DFT results

According to r2SCAN, cubic Ba₂ScIrO₆ (space group Fm3̄m) has a −ΔE_rxn for CO₂ uptake of 1.47 eV per molecule and a first-step gravimetric CO₂ capacity of 9.7 %.

At the rev-vdW-DF2 level, BaPdS2 (space group Cmcm) shows a heat of formation of -1.3 eV atom⁻¹.

At the r2SCAN level, LaCoSi (space group I41md) shows a volume of 21 Å3/atom.

At the r2SCAN+rVV10 level, monoclinic Ba₂AgFeS₄ (space group P2₁/m) shows a volume of 25 Å3/atom.

According to r2SCAN+rVV10, hexagonal KSnBi (space group P6₃mc) has a ρ_calc of 5.34 g/cm³, a formation energy with respect to competing phases of 25 meV/atom and an E_coh per atom of 2.63 eV atom⁻¹.

At the r2SCAN+rVV10 level, orthorhombic SiP₂ (silicon diphosphide) (space group Pmc2₁) shows a bulk modulus K of 30 GPa. In the lab, SiP2 (phase not stated) shows a bulk modulus of 128.4 GPa (298 K).

According to r2SCAN+rVV10, tetragonal KNi₂Sb₂ (space group I4/mmm) has a net magnetization of 0.0 μB/atom.

According to r2SCAN+rVV10, orthorhombic ordered CaSe₀.₂₅S₀.₇₅ (space group Cmmm) has a net magnetization of 0.0 μB/atom.

At the HSEsol level, chalcopyrite copper gallium telluride shows a computed energy gap of 1.4 eV. As measured, CuGaTe2 (I-42d) has a band gap of 1.23 eV (chalcopyrite).

At the PBE level, hexagonal Ta₆OsC₃ (space group P6₃/mmc) shows a volume of 14 Å3/atom.

At the r2SCAN+U level, KCoSnO4 (space group P2/m) shows a net magnetization of 0.0 μB/atom.

According to r2SCAN, tetragonal ZnNiO₂ (space group P4/mmm) has a heat of formation of -1.3 eV atom⁻¹.